Simulation summary

AgAlTe2 (space group P21/c)
functional: DFT (r2SCAN)
formation enthalpy: -0.4 eV per atom

HgZnS2 (0 1 0) surface (space group Pna21, no. 33), 11.9 Å thick
functional: HISS
conduction band minimum below the vacuum level: 4.1 eV

Ca3Pd2Sn3 (space group C2/m, no. 12)
functional: BEEF-vdW
calculated VBM–CBM gap: 0.0 eV

InAl8 (space group I4/mmm, no. 139), neutral In antisite on the Al site (In_Al) (next to 11 Al and 1 In), aluminum-rich, 27 atoms/cell
functional: r2SCAN+SOC
E_form: 0.0 eV

pilsenite (Bi4Te3)
functional: vdW-DF3-opt2
calculated ε(lowest unoccupied) − ε(highest occupied): 0.000 eV

Cd4ZnSeTe4 (1 0 0) surface (space group I-4m2, no. 119), 9.0 Å thick
functional: DFT (PBEsol)
calculated VBM–CBM gap: 1.3 eV

Nb3WSeTe7 (space group Cm), As substituting for Se, 1 in 4
functional: rVV10
remark: doubtful: the cells may differ in a second way, such as a distortion that only some of them made, so their differences needn't come from the stated change
unit-cell edge length a: 6.365 angstrom
lattice parameter b: 3.677 angstrom
c: 27.62 angstrom
atomic volume change ΔΩ/Ω0: -0.416 %

Ba2LaFeO6 (space group Fm-3m)
functional: DFT (PBEsol)
remark: not the ground state
cell volume per atom: 14 A^3/atom

wurtz-stannite Cu2HgSiS4
functional: WC
calculated widest DOS gap near the Fermi level EF: 0.464 eV
calculated ε(lowest unoccupied) − ε(highest occupied): 0.464 eV

Mg4SnTe2Se3 (space group Cm, no. 8)
functional: PET-OMat-S (machine-learned potential)
Voigt–Reuss–Hill shear modulus: 9.91 GPa
VRH-averaged elastic modulus E: 26.87 GPa
highest Γ-point phonon frequency of the simulation cell: 281.8 cm-1
Poisson's ratio (Voigt–Reuss–Hill average): 0.355
longitudinal wave velocity of the polycrystalline aggregate: 3.429 km/s
polycrystalline shear wave velocity: 1.625 km/s

FeCoNi3 (1 1 0) surface (space group I4mm, no. 107), 6.9 Å thick
functional: HISS
remark: doubtful: the cells may be in different spin or electronic states, so their differences needn't come from the stated change
electronic density of states near the Fermi level (within about 0.2 eV): 0.199 states/eV per atom
spin polarization near EF: -1.58 %
largest single-site spin moment (m_max): 3.401 μB

BaMg2Au2 (space group I4/mmm, no. 139), neutral missing Mg atom (v_Mg), calculated in a cell of 25 atoms
functional: DFT (r2SCAN)
electronic density of states near the Fermi level (within about 0.4 eV): 0.468 states/eV per atom

LaVNiP2 (1 0 0) surface (space group I-4m2, no. 119), 7.6 Å thick
functional: DFT (PBEsol)
electronic density of states near the Fermi level (within about 0.2 eV): 0.612 states/eV per atom
spin polarization near EF: 11.17 %
largest single-site spin moment (m_max): 1.697 μB

Nb8Pd, (001) thin film, ≈14-Å-thick layer, film plane {110} in the underlying cubic frame, outermost Nb exchanged for Zr
functional: DFT (r2SCAN)
electronic density of states near the Fermi level (within about 0.2 eV): 1.404 states/eV per atom

TiCoSi (space group P-62m)
functional: r2SCAN+SOC
remark: doubtful: the average over energy may be far from the value at the Fermi level itself, and can even change the other way
electronic density of states near the Fermi level (within about 0.4 eV): 0.626 states/eV per atom

YScGa (0 0 1) surface (space group Pnma, no. 62), 8.2 Å thick
functional: r2SCAN-L
electronic density of states near the Fermi level (within about 0.2 eV): 1.235 states/eV per atom